crystal	space group	system	functional	remark	result
ordered Cd₀.₅Zn₀.₅Se	P-4m2	holes	r²SCAN with spin–orbit coupling	-	maximum power factor per unit relaxation time (PF/τ) for Seebeck magnitudes ≥ 100 μV/K at 300 K 6.8 ×10¹⁰ W/(m K² s); maximum power factor per unit relaxation time (PF/τ) for Seebeck magnitudes ≥ 100 μV/K at 600 K 23 ×10¹⁰ W/(m K² s)
Ca₄SbAsO	I4mm	holes	HSE06 with spin–orbit coupling	-	maximum PF/τ at 300 K 5.1 ×10¹⁰ W/(m K² s); maximum PF/τ at 600 K 16 ×10¹⁰ W/(m K² s); maximum PF/τ at 900 K 29 ×10¹⁰ W/(m K² s)
AgRhS2	R-3m	electrons	r²SCAN with spin–orbit coupling	The undoped crystal's own electrons and holes change the coefficient by 10 μV/K or more up to 10¹⁸ per cm³ at 900 K, and the second set's often at heavier doping and lower temperature too. Those values hang on the gap, and on giving electrons and holes the same relaxation time. r2SCAN usually makes a gap too narrow. HSE06 gives these bands a gap of 1.64 eV	maximum PF/τ at 300 K 15 ×10¹⁰ W/(m K² s); maximum PF/τ at 600 K 42 ×10¹⁰ W/(m K² s); maximum PF/τ at 900 K 83 ×10¹⁰ W/(m K² s)
AuPdAgF₆	P4₂nm	electrons	r²SCAN with spin–orbit coupling	The undoped crystal's own electrons and holes change the coefficient by 10 μV/K or more up to 10¹⁹ per cm³ at 600 K and up to 10²⁰ at 900 K, and the second set's often at heavier doping and lower temperature too. Those values hang on the gap, and on giving electrons and holes the same relaxation time. r2SCAN usually makes a gap too narrow. HSE06 gives these bands a gap of 1.04 eV	maximum PF/τ at 300 K 10 ×10¹⁰ W/(m K² s); maximum PF/τ at 600 K 22 ×10¹⁰ W/(m K² s); maximum PF/τ at 900 K 31 ×10¹⁰ W/(m K² s)
Cu2In2TeS3	C2	holes	r²SCAN with spin–orbit coupling	The undoped crystal's own electrons and holes change the coefficient by 10 μV/K or more up to 10¹⁹ per cm³ at 600 K and up to 10²⁰ at 900 K, and the second set's often at heavier doping and lower temperature too. Those values, of which some even have their sign reversed, hang on the gap, and on giving electrons and holes the same relaxation time. r2SCAN usually makes a gap too narrow. HSE06 gives these bands a gap of 1.01 eV	maximum PF/τ at 300 K 16 ×10¹⁰ W/(m K² s); maximum PF/τ at 600 K 44 ×10¹⁰ W/(m K² s); maximum PF/τ at 900 K 62 ×10¹⁰ W/(m K² s)
BiSb₃S₆	P2₁/m	electrons	HSE06 with spin–orbit coupling	-	maximum PF/τ at 300 K 4.2 ×10¹⁰ W/(m K² s); maximum PF/τ at 600 K 9.1 ×10¹⁰ W/(m K² s); maximum PF/τ at 900 K 14 ×10¹⁰ W/(m K² s)
RbLi₂B₃H₁₂	P6₂22	electrons	HSE06 with spin–orbit coupling	-	maximum PF/τ at 300 K 3.0 ×10¹⁰ W/(m K² s); maximum PF/τ at 600 K 7.0 ×10¹⁰ W/(m K² s); maximum PF/τ at 900 K 9.9 ×10¹⁰ W/(m K² s)
ZnGeSe2	P3m1	electrons	r²SCAN with spin–orbit coupling	-	maximum PF/τ at 300 K 23 ×10¹⁰ W/(m K² s); maximum PF/τ at 600 K 64 ×10¹⁰ W/(m K² s); maximum PF/τ at 900 K 110 ×10¹⁰ W/(m K² s)
BiSiTe₃	P-31m	holes	HSE06 with spin–orbit coupling	-	maximum PF/τ at 300 K 9.0 ×10¹⁰ W/(m K² s); maximum PF/τ at 600 K 25 ×10¹⁰ W/(m K² s); maximum PF/τ at 900 K 41 ×10¹⁰ W/(m K² s)
ordered In₀.₂₅Ga₀.₇₅N	Cm	holes	HSE06 with spin–orbit coupling	-	maximum PF/τ at 300 K 11 ×10¹⁰ W/(m K² s); maximum PF/τ at 600 K 34 ×10¹⁰ W/(m K² s); maximum PF/τ at 900 K 58 ×10¹⁰ W/(m K² s)
GaGeS	R-3m	holes	HSE06 with spin–orbit coupling	-	maximum PF/τ at 300 K 4.5 ×10¹⁰ W/(m K² s); maximum PF/τ at 600 K 13 ×10¹⁰ W/(m K² s); maximum PF/τ at 900 K 23 ×10¹⁰ W/(m K² s)
Ag3O	P-31m	holes	r²SCAN with spin–orbit coupling	The undoped crystal's own electrons and holes change the coefficient by 10 μV/K or more up to 10²¹ per cm³ at 300 K, up to 10²¹ at 600 K and up to 10²¹ at 900 K, and the second set's often at heavier doping and lower temperature too. Those values, of which some even have their sign reversed, hang on the overlap, and on giving electrons and holes the same relaxation time. r2SCAN can close a real gap. HSE06 gives these bands no gap	maximum PF/τ at 300 K 0.014 ×10¹⁰ W/(m K² s); maximum PF/τ at 600 K 0.22 ×10¹⁰ W/(m K² s); maximum PF/τ at 900 K 0.24 ×10¹⁰ W/(m K² s)
Sb₂SeS₂	R-3m	electrons	HSE06 with spin–orbit coupling	-	maximum power factor per unit relaxation time (PF/τ) for Seebeck magnitudes ≥ 100 μV/K at 300 K 4.2 ×10¹⁰ W/(m K² s); maximum power factor per unit relaxation time (PF/τ) for Seebeck magnitudes ≥ 100 μV/K at 600 K 9.5 ×10¹⁰ W/(m K² s)
alpha-calcium zinc phosphate	-	holes	HSE06 with spin–orbit coupling	The holes are so heavy that they may hop rather than move in bands, which the calculation assumes	maximum PF/τ at 300 K 7.8 ×10¹⁰ W/(m K² s); maximum PF/τ at 600 K 7.7 ×10¹⁰ W/(m K² s); maximum PF/τ at 900 K 8.3 ×10¹⁰ W/(m K² s)
Al₂MgSi₂	P-3m1	electrons	HSE06 with spin–orbit coupling	-	maximum PF/τ at 300 K 12 ×10¹⁰ W/(m K² s); maximum PF/τ at 600 K 42 ×10¹⁰ W/(m K² s); maximum PF/τ at 900 K 77 ×10¹⁰ W/(m K² s)
SnSr₅Se₆	C2/m	electrons	HSE06 with spin–orbit coupling	-	maximum PF/τ at 300 K 10 ×10¹⁰ W/(m K² s); maximum PF/τ at 600 K 28 ×10¹⁰ W/(m K² s); maximum PF/τ at 900 K 45 ×10¹⁰ W/(m K² s)
GaBe₂CuTe₄	I-42m	holes	r²SCAN with spin–orbit coupling	The undoped crystal's own electrons and holes change the coefficient by 10 μV/K or more up to 10¹⁸ per cm³ at 900 K, and the second set's often at heavier doping and lower temperature too. Those values hang on the gap, and on giving electrons and holes the same relaxation time. r2SCAN usually makes a gap too narrow. HSE06 gives these bands a gap of 1.37 eV	maximum power factor per unit relaxation time (PF/τ) for Seebeck magnitudes ≥ 100 μV/K at 300 K 5.0 ×10¹⁰ W/(m K² s); maximum power factor per unit relaxation time (PF/τ) for Seebeck magnitudes ≥ 100 μV/K at 600 K 19 ×10¹⁰ W/(m K² s); maximum power factor per unit relaxation time (PF/τ) for Seebeck magnitudes ≥ 100 μV/K at 900 K 39 ×10¹⁰ W/(m K² s)
RbInTe2	I4/mcm	electrons	HSE06 with spin–orbit coupling	-	maximum power factor per unit relaxation time (PF/τ) for Seebeck magnitudes ≥ 100 μV/K at 300 K 3.3 ×10¹⁰ W/(m K² s); maximum power factor per unit relaxation time (PF/τ) for Seebeck magnitudes ≥ 100 μV/K at 600 K 24 ×10¹⁰ W/(m K² s)
TiCs₃F₇	P4/mbm	holes	HSE06 with spin–orbit coupling	-	maximum PF/τ at 300 K 32 ×10¹⁰ W/(m K² s); maximum PF/τ at 600 K 41 ×10¹⁰ W/(m K² s); maximum PF/τ at 900 K 42 ×10¹⁰ W/(m K² s)
copper(I) azide	I4₁/amd	electrons	r²SCAN with spin–orbit coupling	The undoped crystal's own electrons and holes change the coefficient by 10 μV/K or more up to 10¹⁸ per cm³ at 900 K, and the second set's often at heavier doping and lower temperature too. Those values hang on the gap, and on giving electrons and holes the same relaxation time. r2SCAN usually makes a gap too narrow. HSE06 gives these bands a gap of 2.03 eV	maximum power factor per unit relaxation time (PF/τ) for Seebeck magnitudes ≥ 100 μV/K at 300 K 13 ×10¹⁰ W/(m K² s)
ordered Mg₀.₅Cd₀.₅Te	P3m1	holes	HSE06 with spin–orbit coupling	-	maximum power factor per unit relaxation time (PF/τ) for Seebeck magnitudes ≥ 100 μV/K at 300 K 5.3 ×10¹⁰ W/(m K² s)
PdNb₂S₅	C2/m	holes	r²SCAN with spin–orbit coupling	The undoped crystal's own electrons and holes change the coefficient by 10 μV/K or more up to 10²¹ per cm³ at 300 K, up to 10²¹ at 600 K and up to 10²¹ at 900 K, and the second set's often at heavier doping and lower temperature too. Those values, of which some even have their sign reversed, hang on the overlap, and on giving electrons and holes the same relaxation time. r2SCAN can close a real gap. HSE06 gives these bands no gap	maximum PF/τ at 300 K 0.98 ×10¹⁰ W/(m K² s); maximum PF/τ at 600 K 0.43 ×10¹⁰ W/(m K² s); maximum PF/τ at 900 K 0.13 ×10¹⁰ W/(m K² s)
HfBa₆O₈	Fm-3m	electrons	r²SCAN with spin–orbit coupling	-	maximum power factor per unit relaxation time (PF/τ) for Seebeck magnitudes ≥ 100 μV/K at 300 K 3.2 ×10¹⁰ W/(m K² s); maximum power factor per unit relaxation time (PF/τ) for Seebeck magnitudes ≥ 100 μV/K at 600 K 14 ×10¹⁰ W/(m K² s)
GaZn₂O₂N	Cmc2₁	electrons	HSE06 with spin–orbit coupling	-	maximum PF/τ at 300 K 1.9 ×10¹⁰ W/(m K² s); maximum PF/τ at 600 K 5.3 ×10¹⁰ W/(m K² s); maximum PF/τ at 900 K 9.6 ×10¹⁰ W/(m K² s)